Simulation summary

DFT (r2SCAN) run on monoclinic hafnia (P21/c), Co(i) defect, net spin 0 μB at charge -1 and 1 μB at charge -2 (remark: a lower electronic state was found; one charge is never the lowest (negative U); one charge would lose its carrier to a band; the host also self-traps holes; such energies were too low in their lab check) finished: vertical emission energy for radiative hole capture at charge state -2 = 1.75 eV
hybrid DFT (HSE06) run on alpha-quartz silicon dioxide (P3221), Hg(Si) defect, net spin 0 μB at charge 0 and 1 μB at charge -1, in a metastable form at charge 0 (remark: a lower electronic state was found; such energies were too low in their lab check) finished: vertical emission energy for recombination of a conduction band electron with the defect in charge state 0 = 4.09 eV, vertical excitation energy from the defect level to the CBM, initial charge state -1 = 6.54 eV, vertical emission energy for radiative hole capture at charge state -1 = 1.28 eV, vertical photoionization energy for hole emission from charge state 0 = 3.73 eV
hybrid DFT (HSE06) run on 4H-SiC (P63mc), Ir on Si's site, on the hexagonal site of Si, net spin 1 μB at charge 0 and 2 μB at charge -1 (remark: such energies were too low in their lab check) finished: vertical emission energy for recombination of a conduction band electron with the defect in charge state 0 = 0.54 eV, vertical excitation energy from the defect level to the CBM, initial charge state -1 = 1.13 eV, vertical emission energy for radiative hole capture at charge state -1 = 2.01 eV, vertical photoionization energy for hole emission from charge state 0 = 2.60 eV
hybrid DFT (HSE06) run on β-silicon nitride, O(N) defect, on the N site with 3 Si neighbours at a mean 1.74 Å, net spin 1 μB at charge -2 and 0 μB at charge -3, in a metastable form at charge -2 (remark: it has rearranged away from the named sites; one charge is never the lowest (negative U); such energies were too low in their lab check) finished: vertical emission energy for recombination of a conduction band electron with the defect in charge state -2 = 1.20 eV, vertical excitation energy from the defect level to the CBM, initial charge state -3 = 3.08 eV, vertical emission energy for radiative hole capture at charge state -3 = 2.69 eV, vertical photoionization energy for hole emission from charge state -2 = 4.56 eV